First-principles data

At the ωB97X-D3(BJ) level, the transition state of the gas-phase protolysis GeH(OH)3 + H2O → Ge(OH)4 + H2 (singlet path) shows a magnitude of the imaginary frequency of 1364 cm-1, a Ge-H distance (additional bond between the two reactants) of 1.91 Å, a Ge-H Mayer bond order (additional bond between the two reactants) of 0.17 and a total Hirshfeld charge on the first reactant's atoms of 0.02 e.

According to B3LYP-D4/C-PCM, the first transition state in the aqueous cleavage of the Ga-O bond of [Ga(OH)3-OSi(OH)3]⁻ (a cluster model of a silicate of Ga) by H2O2 (keeping its O-O bond) (3 further explicit waters, etchant at 1 mol/L, a path on which the metal first binds the new group; at this point: Ga-O forms and H transfer) has a magnitude of the imaginary frequency of 400 cm-1 and a Ga-O distance (forming bond) of 2.226 Å.

At the ωB97X-D3(BJ) level, the transition state of the gas-phase protolysis Ni(CH2CHCH2)Cp + CH3CH2OH → Ni(CH3CH2O)Cp + CH3CHCH2 (singlet path) (remark: spin-contaminated) shows a magnitude of the imaginary frequency of 1435 cm-1, a total Hirshfeld charge on the first reactant's atoms of 0.04 e and a magnitude of the net spin population on the first reactant's atoms of 0.02.

At the ωB97X-D3(BJ) level, the saddle point for the gas-phase GeCl3OCH3 + CH3OH → GeCl2(OCH3)2 + HCl protonolysis reaction (reaction path with 2S+1 = 1) shows a magnitude of the imaginary frequency of 194 cm-1 and a total Hirshfeld charge on the first reactant's atoms of -0.18 e.

At the ωB97X-D3(BJ) level, the saddle point for the gas-phase AlF3 + PH3 → Al(PH2)F2 + HF protonolysis reaction (reaction path with 2S+1 = 1) shows a magnitude of the imaginary frequency of 575 cm-1 and a total Hirshfeld charge on the first reactant's atoms of -0.16 e.

According to ωB97X-D3(BJ), the gas-phase insertion TS for Si(CH3)4 + SiHCl → CH3SiHClSi(CH3)2CH3 (reaction path with 2S+1 = 1) has a magnitude of the imaginary frequency of 342 cm-1 and a total Hirshfeld charge on the first reactant's atoms of 0.12 e.

At the ωB97X-D3(BJ) level, the transition state of the gas-phase protolysis Sn(CH3O)3Cl + CH3OH → Sn(CH3O)4 + HCl (singlet path) shows a magnitude of the imaginary frequency of 226 cm-1 and a total Hirshfeld charge on the first reactant's atoms of -0.04 e.

At the ωB97X-D3(BJ) level, the transition state of the gas-phase abstraction SiH3N(CH3)2 + CF3 → SiH2N(CH3)2 + CHF3 (doublet path) shows a magnitude of the imaginary frequency of 860 cm-1, a total Hirshfeld charge on the first reactant's atoms of 0.08 e and a net spin population on the first reactant's atoms of 0.36.